DFT results

formula & space group & case & theory & ionization potential (IP) [eV] \\
\hline
Ba2PtH6 & Cmce & (110) surface, 10.9 Å film & PBEsol & 3.71 \\